First-principles data

We ran r2SCAN meta-GGA on a complex of a hafnium vacancy defect and interstitial hydrogen (Vac_Hf–Hᵢ) in hafnium oxide (Pca2₁) (charge -1, C1 symmetry, local vibrational mode: the highest of 3, mainly a stretch of O-H) and found that its H→D isotope shift of the defect's harmonic vibrational frequency is -955.6 1/cm, its H/D wavenumber ratio in the harmonic approximation on deuteration of the defect is 1.374 and its harmonic isotopic shift on replacing ¹⁶O with ¹⁸O at a site 0.98 Å from the defect's H is -11.3 1/cm.